Substitutional sulfur on the oxygen site (6-fold site) in RbSr$_2$BiO$_5$ in #71 (1 in 20) was studied in HISS, where its theoretical largest eigenvalue gap in the neighborhood of the Fermi level equals 3.148 eV and its theoretical E$_{LUMO}$ − E$_{HOMO}$ equals 3.148 eV.
Substitutional silicon on the carbon site in a sheet of LiCN$_4$H$_2$O (1 in 4) was studied in r2SCAN, where its theoretical largest eigenvalue gap in the neighborhood of the Fermi level equals 3.482 eV and its theoretical E$_{LUMO}$ − E$_{HOMO}$ equals 3.482 eV.